Simulation summary

AgPt5Si in P4/mmm, #123 by r2SCAN meta-GGA => ρ_a(300 K) 13 μΩ-cm, c-axis resistivity at 300 K 15 μΩ-cm
Y5La3O12 in P1, #1 by r2SCAN meta-GGA => powder SHG coefficient 0.38 pm/V, maximum second-order NLO coefficient d for co-polarized fundamental and SH waves 0.67 pm/V, Miller δ 0.016 pm/V